Computed values

Pt2Mo-type MoNi2 (Immm, #71); hybrid DFT (HSE06); average DOS within approximately ±0.4 eV of the Fermi level 0.464 states/eV per atom; Voigt–Reuss–Hill shear modulus 109.0 GPa; Young's modulus (Voigt–Reuss–Hill average) 287.0 GPa; ν_VRH 0.316; polycrystalline longitudinal elastic wave velocity v_l 6.387 km/s; S-wave velocity of the polycrystalline material 3.312 km/s
Al8 Co1 Fe2 Mn1 (P4/mmm, #123), 1 + 1 superlattice; hybrid DFT (HSE06); formation energy from the elements -0.10 eV atom⁻¹
YInN (P3m1), 4 + 4 superlattice; mTASK; average DOS within approximately ±0.4 eV of the Fermi level 0.397 states/eV per atom
MnFePt2Ni4 (P-4m2), 1 + 1 superlattice; DFT (r2SCAN); average volume per atom 12.5 Å³/atom